Crystal	Symmetry	System	Functional	Remark	Result
MgCu$_2$O$_3$	P4mm, No. 99	at p = 3 GPa	rev-vdW-DF2	-	ΔV/V -9.944 %
MoReS$_4$	-	2D sheet	optB88-vdW	-	calculated bandgap 0.00 eV
TiMoN$_2$	P$\bar{3}$m1, No. 164	-	PBEsol	doubtful: it includes the strain energy of another functional's geometry	formation energy from the elements -1.15 eV atom⁻¹
ZrTiCo$_2$P$_2$	P$\bar{4}$m2, No. 115	-	PET-OMat-S+D3(BJ) (machine-learned potential)	without LO-TO splitting	highest-frequency Γ mode without LO–TO splitting 404 1/cm
BaSnO$_2$	P4mm, No. 99	-	rev-vdW-DF2	-	mean atomic volume 18.3 Å^3/atom
WSeTe	-	2D sheet, in-plane ε$_{xx}$ = ε$_{yy}$ = -2%	PBE	-	lowest zone-centre optic mode frequency (negative when imaginary) 136.5 1/cm
Cd$_2$Zn$_3$Te$_5$	R3m, No. 160	-	SevenNet-l3i5+D3(BJ) (machine-learned potential)	-	VRH shear modulus G 14.50 GPa; VRH Young's modulus 39.23 GPa; c$_{11}$ 63.15 GPa; c$_{12}$ 37.25 GPa; c$_{13}$ 29.22 GPa; c$_{33}$ 81.75 GPa
InGa$_5$As$_6$	Cm, No. 8	-	PBE	-	average In-site bond length (4 nearest neighbors) 2.640 angstrom
ScInO$_3$	P6$_3$/mmc, No. 194	+1.5% biaxial strain parallel to (10$\bar{1}$0)	CHGNet 0.3.0 (machine-learned potential)	-	mean atomic volume 13.4 Å^3/atom
Ge$_3$Si$_5$	Amm2, No. 38	-	PET-OMAD-S (machine-learned potential)	-	lowest zone-centre optic mode frequency (negative when imaginary) 63.67 1/cm
BaGeCO	P3m1, No. 156	-	PBEsol	-	density of states N(E) averaged over approximately E$_F$ ± 0.2 eV 0.850 states/eV per atom; ⟨v$_F$⟩ 2.407 10⁵ m/s
LaAlO$_3$	Imma, No. 74	at p = 2 GPa	PBEsol	-	CBM effective mass 0.61 m_0